Calculated properties

Mg2InSbN4 in Pmn21, C on N's site, site 2a at 0 0.35 0.1
functional: HSE06
(3+/2+) level relative to the valence band maximum: 1.07 eV
(3+/2+) level's depth below the conduction band minimum: 1.18 eV
(0/-) level relative to the valence band maximum: 1.75 eV
(0/-) level's depth below the conduction band minimum: 0.49 eV

α-BeI2 in Ibam, Al on Be's site
functional: HSE06
remark: further charges may be stable
(+/-) level relative to the valence band maximum: 2.97 eV
(+/-) level's depth below the conduction band minimum: 1.81 eV

cubic antiperovskite Ca₃GeO, Ge vacancy defect (v_Ge)
functional: DD-RSH-CAM
remark: further charges may be stable
(2+/+) level relative to the valence band maximum: 0.34 eV
(2+/+) level's depth below the conduction band minimum: 0.00 eV
(+/0) level relative to the valence band maximum: 0.34 eV
(+/0) level's depth below the conduction band minimum: 0.00 eV

TiSiO4 in F-43m, interstitial H
functional: HSE06
(+/0) level relative to the valence band maximum: 3.85 eV
(+/0) level's depth below the conduction band minimum: 2.01 eV
(0/-) level relative to the valence band maximum: 5.16 eV
(0/-) level's depth below the conduction band minimum: 0.69 eV

In₃AsP₂ in Cc, No. 9, Se substitutional on P (Se_P), 4a position with (x, y, z) = (0.38, 0.42, 0.13)
functional: r²SCAN+rVV10 with HSE06 band edges
(+/0) level relative to the valence band maximum: 1.06 eV
(+/0) level's depth below the conduction band minimum: 0.01 eV

Hf₂N₂Se in P6₃/mmc, No. 194, N vacancy defect (v_N)
functional: DD-RSH-CAM
remark: further charges may be stable
(3+/2+) level relative to the valence band maximum: 0.29 eV
(3+/2+) level's depth below the conduction band minimum: 1.26 eV
(2+/+) level relative to the valence band maximum: 0.44 eV
(2+/+) level's depth below the conduction band minimum: 1.11 eV
(+/0) level relative to the valence band maximum: 1.54 eV
(+/0) level's depth below the conduction band minimum: 0.01 eV

HfZrO4 in Pc, interstitial H, an ordered alloy
functional: PBE0
(+/-) level relative to the valence band maximum: 4.40 eV

ScCuSb₂S₅ in Cmc2₁, No. 36, interstitial H (Hᵢ)
functional: HSE06
(+/-) level relative to the valence band maximum: 1.01 eV
(+/-) level's depth below the conduction band minimum: 0.56 eV

V₂SnSrO₈ in C2/c, No. 15, Sr vacancy defect (Va_Sr)
functional: r²SCAN with HSE06 band edges
remark: further charges may be stable
(2+/0) level relative to the valence band maximum: 0.87 eV
(2+/0) level's depth below the conduction band minimum: 3.98 eV
(0/-) level relative to the valence band maximum: 1.44 eV
(0/-) level's depth below the conduction band minimum: 3.42 eV
(-/2-) level relative to the valence band maximum: 1.63 eV
(-/2-) level's depth below the conduction band minimum: 3.23 eV

YScO3 in Pnma, Sc vacancy
functional: HSE06
(+/3-) level relative to the valence band maximum: 1.39 eV
(+/3-) level's depth below the conduction band minimum: 4.94 eV

Be2Te7Cl6 in Pnnm, O on Cl's site, site 8h at 0.14 0.15 0.15
functional: HSE06
(+/0) level relative to the valence band maximum: 0.31 eV
(+/0) level's depth below the conduction band minimum: 1.49 eV
(0/-) level relative to the valence band maximum: 0.53 eV
(0/-) level's depth below the conduction band minimum: 1.27 eV

ordered CdSn₀.₅Ge₀.₅P₂ in I4̄, No. 82, P vacancy defect (v_P)
functional: r²SCAN with HSE06 band edges
(+/0) level relative to the valence band maximum: 0.57 eV
(+/0) level's depth below the conduction band minimum: 0.83 eV
(0/-) level relative to the valence band maximum: 0.85 eV
(0/-) level's depth below the conduction band minimum: 0.55 eV

Bi₃LuO₆ in R3̄, No. 148, Sn substitutional on Bi (Sn_Bi)
functional: HSE06
(+/-) level relative to the valence band maximum: 2.44 eV
(+/-) level's depth below the conduction band minimum: 1.02 eV

alpha-quartz SiO2 in P3221, P on Si's site next to a vacancy of O
functional: HSE06
remark: P_Si–v_O(+3) may not be converged; the host may rearrange around P_Si–v_O(+2)
(3+/2+) level relative to the valence band maximum: 0.98 eV
(3+/2+) level's depth below the conduction band minimum: 6.81 eV

Bi2O3 in P-421c, N on O's site, site 4d at 0 0.5 0.4
functional: HSE06
(3+/2+) level relative to the valence band maximum: 0.62 eV
(3+/2+) level's depth below the conduction band minimum: 2.06 eV

hexagonal La2O3 in P-3m1, N on O's site next to N on O's site
functional: PBE0
remark: N_O–N_O(+4) may not be converged; a level of N_O–N_O may be missing
(4+/3+) level relative to the valence band maximum: 2.14 eV

SnAg₂Te₂Se in Cmc2₁, No. 36, N substitutional on Te (N_Te)
functional: HSE06
(0/-) level relative to the valence band maximum: 0.08 eV
(0/-) level's depth below the conduction band minimum: 0.45 eV

alpha-magnesium pyrovanadate, Mg antisite on the vanadium site (Mg_V), 4e site (0.36, 0.74, 0.03)
functional: r²SCAN with HSE06 band edges
remark: further charges may be stable
(2+/+) level relative to the valence band maximum: 1.45 eV
(2+/+) level's depth below the conduction band minimum: 3.33 eV
(+/0) level's depth below the conduction band minimum: 2.02 eV
(0/2-) level relative to the valence band maximum: 3.19 eV
(0/2-) level's depth below the conduction band minimum: 1.60 eV
(2-/3-) level relative to the valence band maximum: 3.53 eV

AgAlTeSe in I212121, Mg on Al's site
functional: r²SCAN+rVV10 with HSE06 band edges
(0/-) level relative to the valence band maximum: 0.10 eV
(0/-) level's depth below the conduction band minimum: 1.97 eV

chalcopyrite AgAlSe2 in I-42d, As on Se's site
functional: HSE06
(+/0) level relative to the valence band maximum: 0.01 eV
(+/0) level's depth below the conduction band minimum: 2.30 eV
(0/-) level relative to the valence band maximum: 1.12 eV
(0/-) level's depth below the conduction band minimum: 1.19 eV

Ba₂OTe in P4/nmm, No. 129, Te vacancy defect (v_Te)
functional: HSE06
(2+/+) level relative to the valence band maximum: 1.63 eV
(2+/+) level's depth below the conduction band minimum: 0.98 eV
(+/0) level relative to the valence band maximum: 2.52 eV
(+/0) level's depth below the conduction band minimum: 0.09 eV

BeHgTe₂ in I4̄2d, No. 122, Hg antisite on the Te site (Hg_Te)
functional: r²SCAN+rVV10 with HSE06 band edges
remark: further charges may be stable
(2+/0) level relative to the valence band maximum: 0.67 eV
(2+/0) level's depth below the conduction band minimum: 1.23 eV
(0/2-) level relative to the valence band maximum: 1.32 eV
(0/2-) level's depth below the conduction band minimum: 0.59 eV

C16H16O5S in P-1, H vacancy, site 2i at 0.14 0.72 0.47
functional: r²SCAN+rVV10 with HSE06 band edges
remark: From another starting structure this defect rearranged the whole cell, so a lower form exists, its energies are upper limits, and its levels may be wrong
(+/0) level relative to the valence band maximum: 1.59 eV
(+/0) level's depth below the conduction band minimum: 2.21 eV
(0/-) level relative to the valence band maximum: 2.70 eV
(0/-) level's depth below the conduction band minimum: 1.11 eV

lanthanum selenite in Pnma, No. 62, C substitutional on O (C_O), Wyckoff 8d, x = 0.06, y = 0.66, z = 0.76
functional: r²SCAN with HSE06 band edges
remark: further charges may be stable
(4+/2+) level relative to the valence band maximum: 1.26 eV
(4+/2+) level's depth below the conduction band minimum: 3.80 eV
(2+/+) level relative to the valence band maximum: 1.54 eV
(2+/+) level's depth below the conduction band minimum: 3.52 eV
(+/0) level relative to the valence band maximum: 2.20 eV
(+/0) level's depth below the conduction band minimum: 2.85 eV